Formula & Symmetry & Method & Shear modulus of elasticity [GPa] & Elastic modulus [GPa] \\
\hline
Bi2GeO5 & #36 & r²SCAN+rVV10 & 47 & 117 \\